Simulation summary

crystal; case; functional; remark; result
amorphous In-Ga-Zn oxide (In:Ga:Zn = 1:1:4); "O atom (bonded to 1 In, 1 Ga and 1 Zn; to 1 In, 1 Ga and 2 Zn without the defect; 2.32 Å from the defect) at an O vacancy (charge +2; the missing O was bonded to 2 Ga and 1 Zn; nearest metals Zn at 2.6 Å, Ga at 3.0 Å, Zn at 3.1 Å, Ga at 3.1 Å and In at 3.1 Å)"; r2SCAN; "not checked against measurements; a learned potential made the glass; includes a lasting rearrangement of the glass; without the cell's charged background, about 0.2 eV higher per unit of positive charge; with the core hole its sign may differ"; "initial-state O 1s binding-energy shift (relative to its element's mean in the defect-free film) 0.14 eV; initial-state O 1s binding-energy shift (relative to the same atom without the defect) -0.03 eV"
amorphous oxide of In and Zn in the atomic ratio 1:1; "O atom (of a hydroxyl; neighbours Zn at 2.04 Å (which has 4 O), Zn at 2.05 Å (4 O), In at 2.24 Å (6 O); H at 0.970 Å; 0.97 Å from the defect) at interstitial H (charge +1; as a hydroxyl; nearest metals Zn at 2.5 Å, Zn at 2.5 Å, In at 2.8 Å, In at 2.9 Å and In at 3.1 Å)"; r2SCAN; "not checked against measurements; a learned potential made the glass; without the cell's charged background, about 0.2 eV higher per unit of positive charge; with the core hole its sign may differ"; "initial-state O 1s binding-energy shift (relative to its element's mean in the defect-free film) 1.16 eV; initial-state O 1s binding-energy shift (relative to the same atom without the defect) 1.24 eV"
a-InGaZnO₄; "O atom (bonded to 2 Ga and 1 Zn; 3.32 Å from the defect) at interstitial H (charge +1; as a hydroxyl; nearest metals In at 2.5 Å, Ga at 2.6 Å, Ga at 2.7 Å, Zn at 2.7 Å and In at 3.0 Å)"; r2SCAN; "not checked against measurements; a learned potential made the glass; without the cell's charged background, about 0.2 eV higher per unit of positive charge; with the core hole its sign may differ"; "initial-state O 1s binding-energy shift (relative to its element's mean in the defect-free film) -0.39 eV; initial-state O 1s binding-energy shift (relative to the same atom without the defect) 0.42 eV"
amorphous In-Ga-Zn oxide (In:Ga:Zn = 2:1:1); "O atom (bonded to 3 In; to 3 In and 1 Ga without the defect; 1.45 Å from the defect) at interstitial H (charge -1; as a hydroxyl; nearest metals Ga at 2.4 Å, In at 2.7 Å, In at 2.7 Å, In at 2.8 Å and In at 2.8 Å)"; r2SCAN; "not checked against measurements; a learned potential made the glass; metals trap two of the electrons, and in HSE06 such forms are almost never as stable as charge +1; without the cell's charged background, about 0.2 eV higher per unit of positive charge; with the core hole its sign may differ"; "initial-state O 1s binding-energy shift (relative to its element's mean in the defect-free film) -0.50 eV; initial-state O 1s binding-energy shift (relative to the same atom without the defect) -0.93 eV"
amorphous InGaZnO_x (In/Ga/Zn molar ratio 2/3/1); "O atom (bonded to 1 In and 2 Ga; 2.58 Å from the defect) at an O vacancy (charge 0; the missing O was bonded to 2 In and 1 Ga; nearest metals In at 2.2 Å, In at 2.3 Å, Ga at 2.9 Å, In at 3.0 Å and Zn at 3.4 Å)"; r2SCAN; "not checked against measurements; a learned potential made the glass; it may ionize in a larger cell; with the core hole its sign may differ"; "initial-state O 1s binding-energy shift (relative to its element's mean in the defect-free film) 0.70 eV; initial-state O 1s binding-energy shift (relative to the same atom without the defect) 0.13 eV"
amorphous InGaZnO_x (In/Ga/Zn molar ratio 1/3/6); "O atom (neighbours Ga at 1.83 Å (which has 3 O), Zn at 2.04 Å (4 O), Zn at 2.12 Å (4 O), Zn at 2.21 Å (3 O); 2.49 Å from the defect) at an O vacancy (charge 0; the missing O was bonded to 1 Ga and 3 Zn; nearest metals Zn at 1.4 Å, Zn at 1.6 Å, Zn at 2.0 Å, Ga at 2.5 Å and Zn at 2.9 Å)"; r2SCAN; "not checked against measurements; a learned potential made the glass; with the core hole its sign may differ"; "initial-state O 1s binding-energy shift (relative to its element's mean in the defect-free film) 0.62 eV; initial-state O 1s binding-energy shift (relative to the same atom without the defect) 0.59 eV"
amorphous In-Ga-Zn oxide (In:Ga:Zn = 1:2:1); "O atom (bonded to 1 In and 2 Ga; 3.19 Å from the defect) at an O vacancy holding two H (charge +2; as one H on metal and a hydroxyl; the missing O was bonded to 1 In, 2 Ga and 1 Zn; nearest metals Zn at 1.8 Å, In at 2.0 Å, Ga at 2.4 Å, Ga at 2.8 Å and Ga at 3.2 Å)"; r2SCAN; "not checked against measurements; a learned potential made the glass; includes a lasting rearrangement of the glass; without the cell's charged background, about 0.2 eV higher per unit of positive charge; with the core hole its sign may differ"; "initial-state O 1s binding-energy shift (relative to its element's mean in the defect-free film) 0.09 eV; initial-state O 1s binding-energy shift (relative to the same atom without the defect) 0.11 eV"
amorphous oxide of In and Ga in the atomic ratio 1:1; "O atom (bonded to 1 In and 2 Ga; 3.66 Å from the defect) at an O vacancy (charge 0; the missing O was bonded to 3 In; nearest metals In at 1.8 Å, In at 2.0 Å, In at 2.0 Å, Ga at 3.2 Å and In at 3.6 Å)"; r2SCAN; "not checked against measurements; a learned potential made the glass; with the core hole its sign may differ"; "initial-state O 1s binding-energy shift (relative to its element's mean in the defect-free film) -0.06 eV; initial-state O 1s binding-energy shift (relative to the same atom without the defect) 0.05 eV"
amorphous Ga2O3; "O atom (bonded to 2 Ga; 3.15 Å from the defect) at an O vacancy (charge 0; the missing O was bonded to 4 Ga; nearest metals Ga at 1.5 Å, Ga at 1.8 Å, Ga at 2.3 Å, Ga at 2.3 Å and Ga at 3.4 Å)"; r2SCAN; "not checked against measurements; a learned potential made the glass; with the core hole its sign may differ"; "initial-state O 1s binding-energy shift (relative to its element's mean in the defect-free film) -0.92 eV; initial-state O 1s binding-energy shift (relative to the same atom without the defect) -0.45 eV"
amorphous InGaZnO_x (In/Ga/Zn molar ratio 4/2/3); O atom (neighbours Ga at 1.87 Å (which has 4 O), In at 2.13 Å (6 O), In at 2.16 Å (5 O)), defect-free, quenched sample 6; r2SCAN; "not checked against measurements; a learned potential made the glass"; initial-state O 1s binding-energy shift (relative to its element's mean in the defect-free film) -0.01 eV
amorphous InGaZnO_x (In/Ga/Zn molar ratio 5/1/3); "O atom (bonded to 1 In, 1 Ga and 2 Zn; to 2 In, 1 Ga and 1 Zn without the defect; 2.44 Å from the defect) at interstitial H (charge -1; as H on metal; nearest metals In at 1.9 Å, In at 2.1 Å, Ga at 2.2 Å, Zn at 3.0 Å and Zn at 3.1 Å)"; r2SCAN; "not checked against measurements; a learned potential made the glass; usually not the lowest form at this charge; without the cell's charged background, about 0.2 eV higher per unit of positive charge; with the core hole its sign may differ"; "initial-state O 1s binding-energy shift (relative to its element's mean in the defect-free film) 0.08 eV; initial-state O 1s binding-energy shift (relative to the same atom without the defect) 0.06 eV"
amorphous InGaZnO_x (In/Ga/Zn molar ratio 1/3/2); "O atom (bonded to 2 In and 2 Zn; 3.28 Å from the defect) at interstitial H (charge +1; as a hydroxyl; nearest metals Zn at 2.4 Å, Zn at 2.5 Å, In at 2.6 Å, Zn at 2.7 Å and Zn at 3.0 Å)"; r2SCAN; "not checked against measurements; a learned potential made the glass; without the cell's charged background, about 0.2 eV higher per unit of positive charge; with the core hole its sign may differ"; "initial-state O 1s binding-energy shift (relative to its element's mean in the defect-free film) -0.30 eV; initial-state O 1s binding-energy shift (relative to the same atom without the defect) 0.21 eV"
amorphous InGaZnO_x (In/Ga/Zn molar ratio 2/1/2); "O atom (bonded to 2 In, 1 Ga and 1 Zn; 3.12 Å from the defect) at interstitial H (charge +1; as a hydroxyl; nearest metals In at 2.5 Å, Ga at 2.7 Å, In at 2.7 Å, In at 2.9 Å and Ga at 2.9 Å)"; r2SCAN; "not checked against measurements; a learned potential made the glass; without the cell's charged background, about 0.2 eV higher per unit of positive charge; with the core hole its sign may differ"; "initial-state O 1s binding-energy shift (relative to its element's mean in the defect-free film) 0.68 eV; initial-state O 1s binding-energy shift (relative to the same atom without the defect) 0.32 eV"
amorphous oxide of In and Zn in the atomic ratio 2:1; "O atom (bonded to 4 In; 3.26 Å from the defect) at an O vacancy holding two H (charge +2; as one H on metal and a hydroxyl; the missing O was bonded to 4 In; nearest metals In at 2.1 Å, In at 2.2 Å, In at 2.7 Å, In at 3.1 Å and In at 3.5 Å)"; r2SCAN; "not checked against measurements; a learned potential made the glass; without the cell's charged background, about 0.2 eV higher per unit of positive charge; with the core hole its sign may differ"; "initial-state O 1s binding-energy shift (relative to its element's mean in the defect-free film) 0.57 eV; initial-state O 1s binding-energy shift (relative to the same atom without the defect) -0.09 eV"
amorphous oxide of In and Ga in the atomic ratio 3:1; "O atom (bonded to 3 In; 3.54 Å from the defect) at an O vacancy (charge 0; the missing O was bonded to 3 In and 1 Ga; nearest metals Ga at 1.6 Å, In at 1.9 Å, In at 2.4 Å, In at 2.5 Å and In at 3.7 Å)"; r2SCAN; "not checked against measurements; a learned potential made the glass; with the core hole its sign may differ"; "initial-state O 1s binding-energy shift (relative to its element's mean in the defect-free film) -0.30 eV; initial-state O 1s binding-energy shift (relative to the same atom without the defect) 0.05 eV"
amorphous InGaZnO_x (In/Ga/Zn molar ratio 3/1/2); "O atom (bonded to 2 In and 2 Zn; 3.64 Å from the defect) at an O vacancy holding one H (charge +1; as H on metal; the missing O was bonded to 2 In, 1 Ga and 1 Zn; nearest metals Zn at 1.8 Å, In at 2.0 Å, In at 2.1 Å, Ga at 2.8 Å and Ga at 3.5 Å)"; r2SCAN; "not checked against measurements; a learned potential made the glass; without the cell's charged background, about 0.2 eV higher per unit of positive charge; with the core hole its sign may differ"; "initial-state O 1s binding-energy shift (relative to its element's mean in the defect-free film) -0.16 eV; initial-state O 1s binding-energy shift (relative to the same atom without the defect) -0.11 eV"
amorphous InGaZnO_x (In/Ga/Zn molar ratio 5/1/6); "O atom (bonded to 1 In, 1 Ga and 2 Zn; 2.68 Å from the defect) at an O vacancy holding two H (charge 0; as two H on metals; the missing O was bonded to 1 In, 1 Ga and 1 Zn; nearest metals Zn at 1.9 Å, Ga at 1.9 Å, In at 2.3 Å, Zn at 3.4 Å and Zn at 3.5 Å)"; r2SCAN; "not checked against measurements; a learned potential made the glass; with the core hole its sign may differ"; "initial-state O 1s binding-energy shift (relative to its element's mean in the defect-free film) 0.36 eV; initial-state O 1s binding-energy shift (relative to the same atom without the defect) 0.13 eV"